Simulation summary

Task: estimate the r2SCAN+rVV10 result for a Cl atom (bonded to Ti of the surface) of reacted ClF3 (split into Cl (on Ti) and 3 × F (on Ti)) on bare TiN (100) substrate (surface coverage 0.86 nm⁻²) (remark: other products may be lower).
Answer: adsorbate–surface Cl–Ti bond length 2.29 angstrom and height z (z = 0 at the top heavy atom of the adsorbate-free surface) 2.4 angstrom